Within r²SCAN, an O atom (bonded to 3 Ga and 1 Zn; to 2 Ga and 1 Zn without the defect; 2.98 Å from the defect) at interstitial H (charge -1; as a hydroxyl; nearest metals Ga at 2.3 Å, Zn at 2.4 Å, Ga at 2.5 Å, Ga at 2.6 Å and Ga at 2.7 Å) in amorphous Ga-Zn-O with Ga:Zn = 5:1 (remark: such values missed their lab check; a learned potential made the glass; metals trap two of the electrons, and in HSE06 such forms are almost never as stable as charge +1; includes a lasting rearrangement of the glass; the sign means little, as η is near 1) is found to have an electric quadrupole coupling constant C_Q of the O-17 nucleus of -1.49 MHz and an EFG asymmetry parameter η of 0.95.

A surface Mo atom (bonded to 2 O and 10 Mo, and to O of the adsorbate; 1.1 Å below the adsorbate-free surface's top heavy atom) beside reacted Si(OEt)4 (split into C6H15O3Si (on Mo and O) and C2H5O (on Mo)) on Mo(110)-(2×1) with 0.5 ML of O in threefold hollow sites (coverage 0.89 per nm²) was studied in r2SCAN on r2SCAN+rVV10 geometries (remark: other products may be lower), where its Bader atomic charge q(Mo) in the electronic ground state equals 0.72 e and its Bader charge of Mo with the core hole (hole charge included) equals 0.28 e.

An O atom (bonded to 3 In and 1 Ga at 1.92 to 2.47 Å) in amorphous phase of In-Ga-Zn-O with 1:3:2 cation stoichiometry (defect-free, quenched sample 1) was studied in r²SCAN (remark: such values missed their lab check; a learned potential made the glass), where its electric quadrupole coupling constant C_Q of the O-17 nucleus equals 2.43 MHz and its EFG asymmetry parameter η equals 0.85.

Within PBEsol (partly with r2SCAN force constants) + T-matrix and Boltzmann transport, an As(i) center in w-aluminum nitride (charge -1, no free-carrier scattering, averaged over directions) (remark: the same calculation in r2SCAN missed its lab check on dopants that give free carriers; the defect's scattering is probably a little low; rough, as an atom is too loosely held to be harmonic) is found to have a κL at 300 K with 1 × 10¹⁷ defects/cm³ of 308 W/m·K, a κ_lat(300 K) at a defect concentration of 1×10¹⁸ cm⁻³ of 282 W/m·K, a lattice thermal conductivity at 300 K for a defect concentration of 1 × 10¹⁹ cm⁻³ of 189 W/m·K and a lattice contribution to the thermal conductivity at 300 K with 1 × 10²⁰ defects per cm³ of 63.9 W/m·K.

Al3Ru2 [I4/mmm] (Os2Al3-type structure, in tension along [001], other stresses relaxed) was studied in r²SCAN, where its shortest Ru–Al bond length at peak stress among bonds present in the unstrained crystal equals 2.52 Å, its largest separation of initially neighbouring ruthenium and aluminum atoms at the highest stress reached equals 3.69 Å, its minimum Al–Al distance at maximum stress among atoms that are neighbors in the unstrained crystal equals 2.98 Å, its maximum Al-Al distance at maximum stress among pairs that are neighbors at zero strain equals 3.12 Å, its minimum Ru–Ru distance at maximum stress among atoms that are neighbors in the unstrained crystal equals 3.21 Å and its maximum Ru-Ru distance at maximum stress among pairs that are neighbors at zero strain equals 3.21 Å.

Within LAK on r2SCAN geometries, a Ga atom (neighbours O at 1.84, 1.86 and 1.90 Å; nearest metal Zn at 2.68 Å; 3.86 Å from the defect) with the most spin in its sphere at an O vacancy holding one H (charge 0; as H on metal; the missing O was bonded to 1 Ga and 3 Zn; nearest metals Ga at 1.8 Å, Zn at 2.0 Å, Zn at 2.0 Å, Zn at 2.6 Å and In at 3.3 Å) in amorphous phase of In-Ga-Zn-O with 1:3:6 cation stoichiometry (remark: not checked against measurements; a learned potential made the glass; the isotropic part lacks core polarization; this form is never the stable one in HSE06) is found to have an isotropic component of the ⁶⁹Ga hyperfine coupling tensor of 2277 MHz, a gallium-69 principal hyperfine value of least magnitude of 2199 MHz, an intermediate-magnitude principal component of the gallium-69 hyperfine interaction of 2199 MHz and a principal value of A(⁶⁹Ga) with the largest magnitude of 2433 MHz.

the gas-phase reaction CuI → Cu + I was studied in a collision-limit estimate on ωB97M-V//PBE0-D3(BJ) (remark: not checked against measurements), where its log10 of an upper bound on the high-pressure rate constant in s⁻¹ at 200 °C equals -15.2, its log10 of an upper bound on the high-pressure rate constant in s⁻¹ at 300 °C equals -10.0 and its log10 of an upper bound on the high-pressure rate constant in s⁻¹ at 400 °C equals -6.4.

Within r²SCAN, S on Si's site next to interstitial Cl in diamond cubic Si [Fd-3m] (net spin 0 μB at charge +1 and 1 μB at charge 0) (remark: it has rearranged away from the named sites; from an extrapolated curve; such values missed their lab check) is found to have a Franck–Condon relaxation energy in charge state 0 after a vertical transition from charge state +1 of 0.21 eV.

Within r2SCAN with HSE06 band edges, a Br(O) center in bixbyite indium oxide [Ia-3] (remark: a further charge may be stable; this method missed its lab check) is found to have a maximum stable charge state of 1 e and a minimum stable charge state of 0.00 e.

A Zn atom (bonded to 4 O; 3.99 Å from the defect) (the lower in coupling of 2 such) at interstitial H (charge -1; as H on metal; nearest metals Zn at 1.6 Å, Zn at 1.7 Å, Zn at 2.7 Å, Zn at 2.7 Å and Zn at 2.8 Å) in amorphous In-Zn-O with In:Zn = 1:5 was studied in LAK on r2SCAN geometries (remark: such values missed their lab check; a learned potential made the glass; usually not the lowest form at this charge), where its nuclear quadrupole coupling constant C_Q of ⁶⁷Zn equals 20.7 MHz.

gaseous MgCl(NMe2)⁺ (doublet, cation of: chloro(dimethylamido)magnesium) was studied in ωB97X-D3(BJ), where its Mg–Cl distance equals 2.128 Å, its Mg–N distance equals 2.043 Å and its bond angle ∠(Cl–Mg–N) equals 180 degrees.

Within r2SCAN ΔSCF on r2SCAN+rVV10 geometries, a C atom (in C5H5Mg; bonded to H, 2 C and Mg; one of 3 alike) of reacted MgCp2 (split into C5H5Mg (on O and Zn) and C5H5 (on In)) on clean amorphous InGaZnO4 (coverage 0.86 per nm²) (remark: its lab check passed, but had no case like this; one small patch, and a learned potential made the glass; other products may be lower) is found to have a BE(C 1s) relative to E_vac of the surface prior to adsorption (single-line experimental calibration) of 290.10 eV.

Within transition-state theory on optB88-vdW//r2SCAN+rVV10 (no better than guessing on published processes), the initial uptake of HfCl4 after the inhibitor acetylacetone (enol) (100 Pa; a layer with a one-molecule gap in each cell wherever it stays) on clean Cu(111) versus NH2-terminated AlN(0001) with one quarter of the top Al atoms carrying NH3 instead (precursor at 10 Pa) (remark: r2SCAN+rVV10 missed its lab check on sticking probabilities; first steps on ideal surfaces, not a film's selectivity; the limits are for a further step that takes 1 s or no time; this approach missed its lab check on selectivity; uptake on Cu(111) may be too high) is found to have a lower limit of the common logarithm of the Cu(111)-to-AlN uptake-rate ratio at 150 °C of -8.0, a lower limit of the common logarithm of the Cu(111)-to-AlN uptake-rate ratio at 250 °C of -9.3, a lower limit of the common logarithm of the Cu(111)-to-AlN uptake-rate ratio at 350 °C of -9.6, an upper bound of log_10(r_Cu(111)/r_AlN), r = uptake rate, at 150 °C of 0.0, an upper bound of log_10(r_Cu(111)/r_AlN), r = uptake rate, at 250 °C of 0.3 and an upper bound of log_10(r_Cu(111)/r_AlN), r = uptake rate, at 350 °C of 0.9.

Within RPBE//rev-vdW-DF2, the reaction NCH2CH2N* → NCH2CHN* + H* on Al/Ni-terminated NiAl(110) (remark: not checked against measurements) is found to have a reaction energy relative to isolated adsorbed species, without coadsorbate interactions of 0.51 eV.

Within r2SCAN+rVV10 on r2SCAN geometries, an extra Rh atom in amorphous SiO2 (charge +3, Fermi level at mid-gap, mean over cells' lowest sites) (remark: not checked against measurements; a learned potential made the glass) is found to have a formation energy with μ_Rh = E(bulk Rh) of 10.22 eV and an insertion energy relative to an isolated Rh atom of 4.44 eV.

Within r2SCAN+rVV10, Ga/Ta co-substituted anatase TiO2 with 3 Ga and 3 Ta on the Ti sublattice per 8 f.u. (one quasi-random cell, stress-free, space group P1, the ideal anatase cell's axes a ≤ b) (remark: this method missed its lab check) is found to have a soft phonon frequency for polarization along a of 503 cm^-1, a soft-mode frequency along the b axis of 233 cm^-1, a polar soft-mode frequency ωSM along c of 469 cm^-1, a soft-mode fraction of the ionic dielectric constant along a of 0.16, a ratio of the soft-mode dielectric strength to the ionic permittivity along b of 0.10 and a relative weight of the soft mode in the phonon part of the permittivity (E ∥ c) of 0.13.

Within r2SCAN+rVV10, adsorption structure of C2H4 on unterminated cubic TaN(100), distorted (coverage 0.65 per nm², intact) (remark: the thin slab distorts; the surface is metastable, as it has a lower form) is found to have an energy cost of deforming the surface to its adsorbed geometry of 0.80 eV, an adsorbate deformation energy of 2.62 eV, an interaction energy between the distorted adsorbate and distorted surface of -5.12 eV, an Ec^nl contribution to E_ads of -0.24 eV, a ΔZPE_ads of 0.01 eV and a highest harmonic vibrational frequency of the adsorbate of 3022 cm^-1.

the reactant complex of the gas-phase abstraction Ru(EtCp)(dmpd) + CH3 → Ru(CH3C(CH2)CHC(CH2)CH2)(EtCp) + CH4 (doublet; dmpd: 2,4-dimethylpentadienyl) was studied in ωB97M-V//ωB97X-D3(BJ) (remark: not checked against measurements), where its relative enthalpy at 298 K (vs. separated reactants) equals -23.8 kJ mol⁻¹.

Within ωB97X-D3(BJ), the transition state for the gas-phase ligand-exchange reaction AlCl3 + Si2H6 → AlHCl2 + SiH3SiH2Cl (singlet path) is found to have an imaginary frequency ν‡ (absolute value) of 261 cm^-1, an internuclear distance R(Al–Si) of the additional bond between the two reactant fragments of 2.89 Å, an Al–Si Mayer BO (additional inter-reactant bond) of 0.18 and an overall charge on the first reactant's atoms by Hirshfeld (stockholder) partitioning of -0.05 e.

Within PBEsol on rescaled r2SCAN geometries, brittle cleavage parallel to the (11-20) crystallographic plane of silicon nitride [P6_3/m] (β-Si3N4-type structure, a cut that shares one atomic plane's atoms between the two sides, with N outermost on both sides) (remark: not checked against measurements) is found to have a relaxed cleavage energy (sum over both faces, 1×1 cell) of 4.05 J/m^2.

A C atom (bonded to O and 2 C) of intact adsorbed hexafluoroacetylacetone (enol) on hydroxylated monoclinic HfO2(-111) surface (2.3 terminal OH/nm², 2.3 bridging OH/nm²) (coverage 0.76 per nm²) was studied in PBEsol ΔSCF on r2SCAN+rVV10 geometries (remark: not checked against measurements; at best metastable, as a reacted form is lower; a bond of the surface opens), where its C 1s binding energy shift relative to C bonded to O and 2 C in gas-phase Hhfac (heavy-atom neighbors at 1.23, 1.43 and 1.54 Å) equals -2.29 eV.

H migration by the interstitial mechanism in hcp Ru [P63/mmc] (path: the lowest for long-range travel along one line) was studied in PBEsol (remark: a rival form or path lies close; this method missed its lab check), where its migration energy Em at ΔV/V0 = -1.5% (hydrostatic) equals 0.633 eV, its migration energy Em at ΔV/V0 = +1.5% (hydrostatic) equals 0.566 eV, its migration barrier Em (ε_biaxial = -2%, (001) plane) equals 0.769 eV, its migration barrier Em (ε_biaxial = +2%, (001) plane) equals 0.452 eV, its migration energy at -1% strain under uniaxial stress along [100] equals 0.627 eV and its migration energy at +1% strain under uniaxial stress along [100] equals 0.569 eV.

The band of the skeletal bend at CH bonded to two C and Hf (mixed with the skeletal bend at Hf bonded to six C and four O; bend of CH bonded to two C and Hf; the higher in wavenumber of 2 such; one mode per cell) at the reacting site after the step O-H* + Hf(MeCp)2Me(OMe) → O-Hf(MeCp)2(OMe)* + CH4 on hydroxylated α-Al2O3(0001), with 15.3 bridging OH per nm² (1.4 nm² cell) was studied in PBEsol (remark: not checked against measurements; the product may have lower forms), where its infrared intensity per cell for polarization perpendicular to the surface equals 0.0 km/mol.

The removal of one surface atom as H2O(g) on initially bare rutile TiO2(110), after adsorbing 2.6 HF per nm² (1.15 nm² cell) was studied in r2SCAN+rVV10 (remark: not checked against measurements; a rebuilt layer, which a real surface needn't reach; an upper bound; sensitive to the slab's thickness), where its energy required for removal at the least strongly held site found, any ligands being taken from the surface equals 1.27 eV.